Within rev-vdW-DF2//r2SCAN+rVV10, the reaction SiH2* → Si* + H2(g) (elimination from an adsorbed fragment; the group's H leaves with one of its own H atoms) bridging neighbouring atoms of two dimers in one row (Si and Si) on otherwise H-covered Si(001) with a (2×1) reconstruction (slab model with a 2.36 nm² lateral cell) (remark: not checked against measurements) is found to have a forward reaction barrier, E_a,fwd of 1.85 eV and an activation energy of the reverse reaction starting from the adsorbed products of 0.73 eV.